Computed values

Task: estimate the DFT (PBEsol) result for iridium platinum nickel silicide (Ir2PtNiSi4) (space group Pm, monoclinic).
Answer: average volume per atom 13.9 Å3/atom

Task: estimate the PBE+D3(BJ) result for a neutral Mo monovacancy (site 1 of 2) in WMoS3Te (space group Imm2, orthorhombic) (supercell of 24 atoms).
Answer: average outward relaxation of the first-neighbor shell around the defect 0.016 Å and maximum displacement of a host atom from its unrelaxed position 0.091 Å